DFT results

r²SCAN0 predicts that wulfenite (lead molybdate) has a calculated Eg of 4.85 eV.
G₀W₀@HSE06 gives iron oxychloride (No. 59) (using the Hubbard-U-corrected r2SCAN-rVV10 structure) a calculated Eg of 3.95 eV. Measurements on it find a band gap of 1.9 eV.
r²SCAN gives half-Heusler HfPdSn (F-43m) a calculated Eg of 0.48 eV.
B3LYP gives Cs₂Ba₃(P₂O₇)₂ (No. 19) a calculated Eg of 6.63 eV.